- antifluorite Mg2Sn [Fm-3m]: r2SCAN+D3(BJ) calculated band gap 0.23 eV [experiment: band gap = 0.33 eV (C1)]